Calculated properties

LDA gives Rb2KNa3F6 (C2, No. 5) (remark: doubtful: it includes the strain energy of another functional's geometry) an excess enthalpy over a mechanical mixture of Immm RbNa2F3 and Immm RbK2F3 of 14.05 meV/atom.